Computed values

Task: estimate the LAK on r2SCAN geometries result for an O atom (bonded to 1 In, 1 Ga and 2 Zn at 1.86 to 2.29 Å) in a-InGaZnO4 model prepared by cooling at 270 K/ps (quenched structure 6, no defects) (remark: such values missed their lab check; a learned potential made the glass).
Answer: C_Q(¹⁷O) -3.09 MHz